Computed values

Q: What does HSE06 give for Sc replacing Pd (site 3 of 3) in vysotskite (palladium(II) sulfide) (space group P42/m) (substitution level 1/16)?
A: The calculated largest energy gap near the Fermi level is 0.904 eV and the calculated E_gap (HOMO-LUMO) is 0.000 eV.
As measured, undoped PdS (P42/m) has a band gap of 1.6 eV.

Q: What does r2SCAN give for Sn substituting for Zn (6-fold site) in Zr3Zn3N (space group Fd-3m) (1 in 12)?
A: The a-axis length is 12.16 Å, the mean distance between the dopant and its 6 nearest neighbours is 2.739 Å and the relative change in mean atomic volume is 1.958 %.

Q: What does PBEsol give for the (11-20) surface of Co2PtTe6 (space group P-31m) (13.4 Å thick film)?
A: The work function φ is 4.90 eV.

Q: What does r2SCAN+D3(BJ) give for Si replacing O (4-fold site) in antiferrodistortive STO (substitution level 1/24)?
A: The total magnetization of the cell is 2 μ_B and the maximum site-projected spin moment is 0.638 μ_B.

Task: estimate the r2SCAN+SOC result for AlB2-type tantalum diboride.
Answer: DOS within ~0.4 eV of E_F 0.324 states/eV per atom

Task: estimate the r2SCAN result for the (0001) surface of Fe3Ni (space group R-3m) (6.5 Å thick film).
Answer: surface energy γ 2.66 J/m^2

Q: What does r2SCAN give for neutral Sn on the Pd site (next to 3 Sn and 6 Y) in YPdSn (space group P31m) (simulation box of 27 atoms)?
A: The DOS within ~0.4 eV of E_F is 0.376 states/eV per atom.

Task: estimate the PBEsol result for neutral Ga on the Al site (next to 4 Sb) in Ga4Al2AsSb5 (space group P1) (simulation box of 36 atoms).
Answer: calculated E_gap (HOMO-LUMO) 0.000 eV

Task: estimate the SevenNet-0 (machine-learned potential) result for Hf6Co4Si3Ge3 (space group Amm2).
Answer: formation enthalpy -0.78 eV atom⁻¹

Task: estimate the BEEF-vdW result for the (110) surface of GaAlAsSb (space group Pmc21) (14.4 Å thick film).
Answer: electron affinity χ 4.16 eV

Q: What does PBEsol+D3(BJ) give for the (100) surface of Mg2Zn3Al2 (space group C2/m) (9.1 Å thick film)?
A: The calculated band gap is 0.00 eV.

Task: estimate the PBEsol result for Pd3Pt3AlIn (space group C2/m).
Answer: DOS within ~0.4 eV of E_F 0.729 states/eV per atom, G_VRH 68.59 GPa, VRH-averaged elastic modulus E 185.6 GPa, highest Γ-point phonon frequency of the simulation cell 228.3 cm⁻¹, mixing energy relative to Pd6AlIn and Pt6AlIn in the Fm-3m structure -4.849 meV/atom and polycrystalline Poisson's ratio ν (Hill average) 0.353

Q: What does HSE06+D3 give for a sheet of Mo4S5Se2Te (space group Pm) (2 layers)?
A: The average distance from each atom to its closest neighbor is 2.423 Å, the height difference Δz between the highest and lowest atoms is 10.24 Å and the mean interlayer distance is 6.585 Å.

Q: What does PBEsol give for Sn replacing P in BaNi2P2O8 (space group R-3) (substitution level 1/8) (remark: not the ground state)?
A: The substitution energy E_sub is 5.18 eV.

Q: What does LDA give for a neutral S vacancy defect in a sheet of manganese disulfide (simulation box of 36 atoms) (remark: doubtful: the moment doesn't fit the electron count, so bands are partly filled on this k-mesh)?
A: The total magnetization of the cell is 35.78 μ_B and the maximum site-projected spin moment is 3.212 μ_B.

Task: estimate the SOGGA result for the (110) surface of Sr2HgGe (space group Fm-3m) (13.6 Å thick film) (remark: doubtful: it includes the strain energy of another functional's geometry).
Answer: surface energy γ 0.67 J/m^2

Task: estimate the PBEsol result for CsRbBi2O5 (space group P1).
Answer: static k value 13.8

Q: What does PBEsol give for Mg2Pb3GeSn2Se8 (space group C2/m)?
A: The mixing energy relative to MgPb2SnSe4 and MgGe2SnSe4 in the Cmmm structure is 1.774 meV/atom.

Task: estimate the HSE03 result for the (110) surface of Ca2PtAu (space group P4/mmm) (9.9 Å thick film).
Answer: calculated band gap 0.00 eV

Q: What does HSE06 give for the (010) surface of double perovskite Sr2InNbO6 (space group P21/c) (5.8 Å thick film)?
A: The calculated band gap is 4.22 eV.

Task: estimate the MACE-MPA-0 (machine-learned potential) result for Rh2AgSi (space group P4/mmm).
Answer: bulk modulus B_0 149 GPa

Q: What does r2SCAN+SOC give for the (010) surface of La6GeSe5 (space group C2/m) (6.4 Å thick film)?
A: The DOS within ~0.2 eV of E_F is 0.393 states/eV per atom.

Task: estimate the r2SCANh result for ferroelectric LiNbO3 (space group R3c).
Answer: calculated largest energy gap near the Fermi level 4.902 eV and calculated E_gap (HOMO-LUMO) 4.902 eV
When it is measured, the band gap is 4.0 eV (approximate).

Q: What does r2SCAN give for the (10-10) surface of beta2-Na2ThF6 (15.6 Å thick film)?
A: The electron affinity χ is 1.03 eV.

Task: estimate the HSEsol result for the (10-10) surface of Ga3Al2SbN3As3 (space group P31m) (15.4 Å thick film).
Answer: electron affinity χ 4.09 eV

Q: What does PBEsol give for the (110) surface of TiCu2Al (space group Fm-3m) (6.3 Å thick film)?
A: The work function φ is 4.58 eV.

Q: What does SevenNet-0 (machine-learned potential) give for Pd3AuCu (space group C2/c)?
A: The lowest Γ-point phonon frequency excluding acoustic modes (imaginary reported as negative) is 36.44 cm⁻¹.

Q: What does r2SCAN+SOC give for Sr2Au3Ga (space group Pmm2)?
A: The cell volume per atom is 25.1 Å^3/atom.

Task: estimate the HSE06 result for Cu substituting for Zn in Rb3ZnH5 (space group I4/mcm) (1 in 4).
Answer: total magnetization of the cell 1 μ_B and maximum site-projected spin moment 0.510 μ_B

Task: estimate the r2SCAN result for Pb replacing Sn in In7Sn2 (space group P-31m) (substitution level 1/6).
Answer: substitution energy E_sub -0.18 eV

Task: estimate the r2SCAN result for neutral interstitial Cs in Cs2Y2S3Te (space group P3m1) (simulation box of 32 atoms).
Answer: maximum displacement of a host atom from its unrelaxed position 1.183 Å

Task: estimate the GW (G₀W₀@PBE) result for Zn8S7Se (space group P-4m2).
Answer: calculated largest energy gap near the Fermi level 2.993 eV and calculated E_gap (HOMO-LUMO) 2.993 eV